Computed values

compound; case; functional; remark; quadrupole coupling C_Q of ¹⁷O [MHz]
amorphous InGaZnO4 with a low mass density of 5.53 g cm⁻³; "O atom (bonded to 1 Ga and 2 Zn; to 1 Ga and 3 Zn without the defect; 3.49 Å from the defect) at interstitial H (charge -1; as a hydroxyl; nearest metals Ga at 2.2 Å, Zn at 2.4 Å, In at 2.7 Å, Ga at 2.8 Å and Zn at 2.9 Å)"; LAK on r²SCAN geometries; "such values missed their lab check; a learned potential made the glass; metals trap two of the electrons, and in HSE06 such forms are almost never as stable as charge +1; includes a lasting rearrangement of the glass; the sign means little, as η is near 1"; 4.14